{"compound": "Sr2PbI6", "space_group": "R-3m", "method": "HSE06", "calculated bandgap energy [eV]": 3.12}
{"compound": "F6Li2Pd", "space_group": "No. 136", "method": "HSE06", "calculated bandgap energy [eV]": 4.29}
{"compound": "NaLiAlSb", "space_group": "F-43m", "method": "HSE06", "calculated bandgap energy [eV]": 0.00}
{"compound": "CCs4O3Pt", "space_group": "No. 187", "method": "HSE06", "calculated bandgap energy [eV]": 2.93}
{"compound": "BaO6Ru2", "space_group": "No. 22", "method": "r2SCAN", "calculated bandgap energy [eV]": 0.33}
{"compound": "Hg2Se4Sn", "space_group": "No. 82", "method": "DD-r2SCANH with spin-orbit coupling", "calculated bandgap energy [eV]": 0.96}
{"compound": "As5BiSi4", "space_group": "No. 164", "method": "HSE06", "calculated bandgap energy [eV]": 0.30}
{"compound": "RbBi2F7", "space_group": "Pmmn", "method": "HSE06", "calculated bandgap energy [eV]": 5.88}
{"compound": "BaRbSe4Ta", "space_group": "No. 11", "method": "PBE", "calculated bandgap energy [eV]": 2.10}
{"compound": "In4Sr", "space_group": "No. 14", "method": "r2SCAN", "calculated bandgap energy [eV]": 0.00}
{"compound": "As3LaMg3", "space_group": "No. 160", "method": "r2SCAN+rVV10", "calculated bandgap energy [eV]": 0.89}
{"compound": "MgPt2Zr", "space_group": "No. 123", "method": "r2SCAN", "calculated bandgap energy [eV]": 0.00}
{"compound": "BaGe2S4", "space_group": "C2", "method": "HSE06", "calculated bandgap energy [eV]": 2.49}
{"compound": "Li2S4SiZn", "space_group": "No. 82", "experiment": "Li2S4SiZn (orthorhombic): band gap = 3.9 eV", "method": "DD-RSH-CAM with spin-orbit coupling", "calculated bandgap energy [eV]": 5.31}
{"compound": "RbAu", "space_group": "Pm-3m", "method": "HSE06", "calculated bandgap energy [eV]": 0.16}
{"compound": "As2CV2", "space_group": "No. 166", "method": "HSE06", "calculated bandgap energy [eV]": 0.00}
{"compound": "CuFe(CO3)2", "space_group": "P-1", "method": "r2SCANh", "calculated bandgap energy [eV]": 0.80}
{"compound": "B2CoMgNi2", "space_group": "No. 171", "method": "r2SCAN", "calculated bandgap energy [eV]": 0.00}
{"compound": "PdSe2", "space_group": "No. 15", "experiment": "PdSe2 (Pbca): band gap = 0.4 eV (thermal gap)", "method": "HSE06", "calculated bandgap energy [eV]": 0.00}
{"compound": "half-Heusler YPdSb", "space_group": "F-43m", "method": "r2SCAN+rVV10", "calculated bandgap energy [eV]": 0.28}
{"compound": "CsInSe2", "space_group": "I-42d", "experiment": "CsInSe2 (phase not stated): band gap = 2.81 eV", "method": "r2SCANh", "calculated bandgap energy [eV]": 2.40}
{"compound": "AgAuPbSeTe", "space_group": "No. 36", "method": "r2SCAN+rVV10", "calculated bandgap energy [eV]": 0.00}
{"compound": "GeIrLa", "space_group": "No. 129", "experiment": "GeIrLa (tI12 (LaPtSi), I41md): band gap = 0 eV (a metal, no gap)", "method": "PBE", "calculated bandgap energy [eV]": 0.00}
{"compound": "Ca5Sb2Si", "space_group": "No. 166", "method": "r2SCAN", "calculated bandgap energy [eV]": 1.21}